Simulation summary

With DFT (PBEsol), we obtain for rhombohedral Ga₂InAu₄ [R-3m] a heat of formation of -0.1 eV per atom.

With DFT (PBEsol), we obtain for monoclinic Pd₆MnV₂ [C2/m] (remark: doubtful) a heat of formation of -0.2 eV per atom.

Calculations on monoclinic MgSbTe₂Br [C2/m] with DFT (PBEsol) yield a heat of formation of -0.6 eV per atom.

Calculations on cubic CuPdYLa [F-43m] with HSE06 hybrid DFT (remark: doubtful: it includes the strain energy of another functional's geometry) yield a heat of formation of -0.6 eV per atom.

Calculations on orthorhombic Ba₃O [Cmme] with r2SCAN meta-GGA yield a heat of formation of -1.4 eV per atom.

Calculations on Al4InGaP4As2 [Cm] with MACE-MPA-0 (machine-learned potential) yield a heat of formation of -0.5 eV per atom.

Calculations on trigonal Co₂CdF₆ [P-31m] with HSE06 hybrid DFT yield a heat of formation of -2.5 eV per atom.

With rev-vdW-DF2, we obtain for monoclinic ordered Hf₀.₂₅Ti₀.₇₅S₀.₅SeTe₀.₅ [Cm] a heat of formation of -1.2 eV per atom.

Calculations on Ag6SiSO8 [I41/amd] with MACE-MPA-0 (machine-learned potential) yield a heat of formation of -1.1 eV per atom.

With HSE06 hybrid DFT, we obtain for tetragonal CuPt₅Mg₄ [P4/mmm] (remark: doubtful: it includes the strain energy of another functional's geometry) a heat of formation of -0.8 eV per atom.

With PET-OMat-S+D3(BJ) (machine-learned potential), we obtain for a sheet of Re2SSe2Te [P-1] (1 layer) a heat of formation of -0.3 eV per atom.

Calculations on monoclinic Pt₅Ta [C2/m] with mBEEF (remark: doubtful: it includes the strain energy of another functional's geometry) yield a heat of formation of -0.6 eV per atom.

Calculations on Y4Si3Ge3 [Cm] with vdW-DF-cx (remark: doubtful: it includes the strain energy of another functional's geometry) yield a heat of formation of -0.8 eV per atom.

Calculations on orthorhombic ordered CaAgAl₀.₅Ga₂.₅ [Amm2] with DFT (PBEsol) yield a heat of formation of -0.4 eV per atom.

With DFT (PBEsol), we obtain for hexagonal Nb₃CN₂ [P-62m] a heat of formation of -1.0 eV per atom.

With HSE06 hybrid DFT, we obtain for tetragonal CaSr₅ [P4/mmm] (remark: doubtful: it includes the strain energy of another functional's geometry) a heat of formation of 0.0 eV per atom.